When Sn on Ga's site in MgGa2SiAs4 [I-42m] is calculated with r²SCAN with HSE06 band edges, the (+1/0) charge transition level above the VBM is 1.54 eV and the (+1/0) charge transition level below the CBM is 0.01 eV.
When La at the Hg position (LaHg) in ordered Mg0.75Hg0.25O [Cmmm] is calculated with HSE06 hybrid DFT, the (+1/0) charge transition level above the VBM is 2.15 eV and the (+1/0) charge transition level below the CBM is 0.00 eV.